DFT results

N$_2$H$_4$* dissociation to NH$_2$NH* + H* at the (321) surface of molybdenum
functional: RPBE//rev-vdW-DF2
intrinsic activation energy of the surface step, from the adsorbed reactant: 0.81 eV
TS energy vs. gas-phase reactant: -0.33 eV

isolated neutral Si–Os atom pair, lowest electronic state found, the interaction energy over the bare nuclei's repulsion
functional: scalar-relativistic r2SCAN
remark: not checked against measurements; lacks spin-orbit coupling, which matters here
screening function at an interatomic distance of 0.9 Å: 0.0109
screening function at an interatomic distance of 1 Å: 0.00751
screening function at an interatomic distance of 1.1 Å: 0.00512
screening function at an interatomic distance of 1.2 Å: 0.00346
screening function at an interatomic distance of 1.3 Å: 0.00230
screening function at an interatomic distance of 1.4 Å: 0.00142

Cu self-diffusion along the Σ3 (111)[1-10] symmetric tilt grain boundary in fcc Cu
functional: PBEsol
remark: the same calculation in r2SCAN missed its lab check
energy required to form a Cu vacancy: 1.27 eV
Cu self-interstitial formation energy: 3.58 eV

cyclo[C(CH$_2$CH$_3$)CH$_2$CH$_2$CH$_2$CH] adsorbed on the Ni-terminated (100) surface of δ-Ni$_2$Si (lattice axes b < a < c)
functional: detailed balance with unit sticking on optB88-vdW//rev-vdW-DF2
remark: the same calculation in rev-vdW-DF2 missed its lab check on binding energies
log10 of the desorption rate constant in s⁻¹ at 200 °C: 1.2
log10 of the desorption rate constant in s⁻¹ at 300 °C: 4.2
log10 of the desorption rate constant in s⁻¹ at 400 °C: 6.2

WHF$_4$⁻ formation by electron attachment to gas-phase WH$_2$F$_4$ with loss of a neutral hydrogen atom
functional: PBE0-D3(BJ)//ωB97X-D3(BJ)
remark: not checked against measurements
E$_{th}$ (thermochemical, 0 K): -0.18 eV

gaseous ScH(vinyl), name: hydrido(vinyl)scandium
functional: ωB97M-V//ωB97X-D3(BJ)
remark: not checked against measurements; spin-contaminated
electron affinity E(optimized neutral) − E(optimized anion): 0.54 eV

a-In–Ga–Zn–O with cation ratio In:Ga:Zn = 1:1:2, H atom (neighbours Zn at 1.76 Å (which has 4 O); nearest O at 2.31 and 2.54 Å) with the most spin in its sphere at interstitial H (charge 0; as H on metal; nearest metals Zn at 1.8 Å, Zn at 2.4 Å, Zn at 2.4 Å, Zn at 2.7 Å and Zn at 3.1 Å)
functional: r2SCAN
remark: a learned potential made the glass; this form is never the stable one in HSE06
s-orbital spin population in the atom's PAW sphere: 0.247 electrons

gaseous InMe(OtBu), name: (tert-butoxo)(methyl)indium
functional: ωB97X-D3(BJ)
Hirshfeld charge q(In): 0.43 e
Hirshfeld partial charge on the methyl (Me) ligand: -0.13 e
Hirshfeld charge of the tert-butoxy group: -0.30 e
Hirshfeld spin population on the In atom: 0.63
Hirshfeld spin population of the methyl group: 0.23
OtBu Hirshfeld spin population: 0.14

one Ti atom on free-standing monolayer 1T-ZrS2 with two S vacancies, one in each face and as close as they can be
functional: HSE06+rVV10 on r2SCAN+rVV10 geometries
remark: the same calculation in r2SCAN+rVV10 missed its lab check; includes a lasting relaxation of the sheet; the empty opening is metastable
binding strength at the deepest site, measured from the isolated atom (positive if bound): 4.55 eV
penetration transition-state energy vs. free atom: -3.01 eV
energy relative to an adatom on the pristine sheet at its deepest site: -0.31 eV
energy at the through-sheet saddle point with respect to an adatom on the defect-free sheet: 1.23 eV

elementary step CHCOH* + * → COH* + CH* on Rh(111)
functional: harmonic transition-state theory on rev-vdW-DF2
remark: this method missed its lab check on barriers; no saddle, as the path falls straight to the products
log10(k$_1$/s⁻¹), forward step, T = 200 °C: 8.3
log10(k$_1$/s⁻¹), forward step, T = 300 °C: 9.1
log10(k$_1$/s⁻¹), forward step, T = 400 °C: 9.6
common logarithm of the rate constant of the back reaction in s⁻¹ per site, at 300 °C and unit coverages: 3.0
log10 of the reaction probability per gas-surface collision at 300 °C: 0.0

the fifth intermediate in the aqueous cleavage of the Si-N bond of Si(NH2)F2-NHSiH3 (a cluster model of silicon nitride) by water, 3 further explicit waters, in pure water, associative path; at this point: adduct
functional: ωB97M-V/SMD//B3LYP-D4
Si–N(leaving group) Wiberg bond index: 0.44
central Si atomic charge (IAO): 1.88 e
IAO atomic charge on the departing N atom: -0.94 e

a-In–Ga–Zn–O with cation ratio In:Ga:Zn = 1:3:6, Ga atom (bonded to 4 O; 2.83 Å from the defect) at an O vacancy (charge +2; the missing O was bonded to 1 Ga and 3 Zn; nearest metals Zn at 2.0 Å, Zn at 2.5 Å, Zn at 2.7 Å, Ga at 2.8 Å and Ga at 3.1 Å)
functional: LAK on r2SCAN geometries
remark: such values missed their lab check; a learned potential made the glass; includes a lasting rearrangement of the glass
⁷¹Ga QCC (C_Q): 22.1 MHz

Ti_ad on free-standing ML 2H-MoTe$_2$
functional: r2SCAN+rVV10
remark: the same atoms are lower as another defect; such values missed their lab check
(−/0) level relative to the valence band maximum: 1.36 eV
(−/0) level's depth below the conduction band minimum: -0.18 eV
defect level ε(0/-1) with respect to the vacuum level: -3.72 eV

a-In–Ga–Zn–O with cation ratio In:Ga:Zn = 1:3:2, O atom (neighbours Ga at 1.86 Å (which has 4 O), Ga at 1.88 Å (4 O), Zn at 1.95 Å (4 O); 2.39 Å from the defect) at an O vacancy (charge 0; the missing O was bonded to 2 In, 1 Ga and 1 Zn; nearest metals In at 1.8 Å, In at 1.9 Å, Ga at 2.2 Å, Zn at 2.5 Å and Ga at 3.6 Å), 1 eV broadening, energy scale calibrated to ZnO's measured peak
functional: LAK with a full core hole on r2SCAN geometries
remark: not checked against measurements; a learned potential made the glass
O K-edge σ$_{abs}$ at peak 1 of 3: 1.17 Mb
X-ray absorption cross-section σ at the 2nd of 3 O K-edge peaks: 0.53 Mb
σ$_{abs}$ at the 3rd of 3 O K-edge peaks: 0.46 Mb

wurtzite GaN (P63mc), Pb on Ga's site, net spin 1 μB at charge 0 and 0 μB at charge -1
functional: HSE06
remark: such values missed their lab check
lattice relaxation energy in charge state 0, starting from the relaxed structure of charge state -1: 0.69 eV
Huang–Rhys factor S for relaxation in charge state 0 from the geometry of charge state -1: 15
accepting-mode phonon energy ħΩ for charge state 0, along the 0/-1 configuration coordinate: 41 meV
lattice relaxation energy in charge state -1, starting from the relaxed structure of charge state 0: 0.56 eV
Huang–Rhys factor S for relaxation in charge state -1 from the geometry of charge state 0: 13
accepting-mode phonon energy ħΩ for charge state -1, along the 0/-1 configuration coordinate: 35 meV

TaInS$_2$ (P$\bar{6}$m2), r2SCAN structure
functional: PBEsol + Boltzmann transport with a constant mean free path
remark: the same calculation in r2SCAN missed its lab check; so anisotropic that a polycrystal's value can lie far from the mean
apparent carrier conc. n$_{Hall}$ at 295 K (from magnitude of avg. R$_H$): 1.46 ×10²² cm⁻³
μ$_{Hall}$/ℓ (T = 295 K, MFP ℓ in nm): 1.91 cm² V⁻¹ s⁻¹

the reaction CHCC(C)CHCHC* + O* → CCHCHC(C)CC* + OH* on Ir(211)
functional: harmonic transition-state theory on r2SCAN+rVV10//rev-vdW-DF2
remark: the same calculation in rev-vdW-DF2 missed its lab check on barriers
log₁₀(k$_1$/s⁻¹), forward step, per site with θ = 1 for each adsorbed reactant, T = 200 °C: -3.2
log₁₀(k$_1$/s⁻¹), forward step, per site with θ = 1 for each adsorbed reactant, T = 300 °C: -0.4
log₁₀(k$_1$/s⁻¹), forward step, per site with θ = 1 for each adsorbed reactant, T = 400 °C: 1.6
common logarithm of the rate constant of the back reaction in s⁻¹ per site, at 300 °C and unit coverages: 1.3

gas-phase reaction Ru(C2H5)Cp(CO)2 + Si(OH)(NH2)3 → Ru(OSi(NH2)3)Cp(CO)2 + C2H6, second reactant: a molecular model of a silanol on nitride; surface modeled: silicon nitride
functional: r2SCAN-D4//ωB97X-D3(BJ)
remark: not checked against measurements
ΔH$_{rxn}$ at 298 K: -3.2 kJ mol⁻¹

gas-phase reaction [InMe2(OtBu)]2 → 2 InMe2(OtBu)
functional: r2SCAN-D4//PBE0-D3(BJ)
remark: not checked against measurements
heat of dissociation at 298 K: 217.0 kJ mol⁻¹

a-Al$_2$O$_3$/a-InGaZnO$_4$ interface with a nearby oxygen vacancy, 1.5 Å into the amorphous InGaZnO4 from interface 1, at a site bonded to 1 Ga + 2 In
functional: HSE06
remark: one site in one model; one charge is only metastable; the glass itself may hold the carrier; a nearby site is lower; a lower state of another sort isn't counted; the carrier is trapped on other atoms nearby; a lower structure may be missing; this method missed its lab check
thermodynamic charge-state transition energy (+2/+1) measured from the valence band top of amorphous InGaZnO$_4$: 2.78 eV
thermodynamic transition level (+2/+1), energy below the conduction band minimum of amorphous InGaZnO$_4$: -0.16 eV
thermodynamic charge-state transition energy (+2/+1) measured from the valence band top of amorphous Al$_2$O$_3$: 2.38 eV
thermodynamic transition level (+2/+1), energy below the conduction band minimum of amorphous Al$_2$O$_3$: 3.06 eV
thermodynamic charge-state transition energy (+2/0) measured from the valence band top of amorphous InGaZnO$_4$: 2.66 eV
thermodynamic transition level (+2/0), energy below the conduction band minimum of amorphous InGaZnO$_4$: -0.04 eV

monoclinic ZrO2 (P21/c), S on O's site, on the O site with 3 Zr neighbours at a mean 2.09 Å, net spin 0 μB at charge +6 and 1 μB at charge +5, in a metastable form at charge +6
functional: HSE06
remark: it has rearranged away from the named sites; one charge is never the lowest (negative U); an unsure charge correction; such values missed their lab check
lattice relaxation energy in charge state +6, starting from the relaxed structure of charge state +5: 3.11 eV
lattice relaxation energy in charge state +5, starting from the relaxed structure of charge state +6: 2.23 eV

osmium (Os) (P6$_3$/mmc)
functional: PBEsol
remark: not checked against measurements
λ$_{ep}$: 0.411
transport electron-phonon coupling constant λ$_{tr}$ along a: 0.474
λ$_{tr}$ along the c axis: 0.438
logarithmic mean phonon energy, ω$_{log}$: 20.1 meV
measured: electron–phonon coupling constant 0.39 (by McMillan's formula)

(111)-oriented SrTiO$_3$/LaScO$_3$ perovskite superlattice, 3 and 1 cation planes in turn, stress-free, space group P1, pseudocubic axes a ≤ b ≤ c
functional: PBEsol on r2SCAN+rVV10 geometries
remark: this method missed its lab check; its symmetry isn't settled
optical dielectric constant along the a axis: 5.72
high-frequency dielectric constant along b: 5.76
high-frequency dielectric constant along c: 5.74

α-germanium, V$_{Ge}$ center, net spin 1 μB at charge -3 and 0 μB at charge -4
functional: HSE06
remark: such values missed their lab check
lattice relaxation energy in charge state -3, starting from the relaxed structure of charge state -4: 0.05 eV
Huang–Rhys factor S for relaxation in charge state -3 from the geometry of charge state -4: 4.7
accepting-mode phonon energy ħΩ for charge state -3, along the -3/-4 configuration coordinate: 10 meV
lattice relaxation energy in charge state -4, starting from the relaxed structure of charge state -3: 0.07 eV
Huang–Rhys factor S for relaxation in charge state -4 from the geometry of charge state -3: 5.6
accepting-mode phonon energy ħΩ for charge state -4, along the -3/-4 configuration coordinate: 12 meV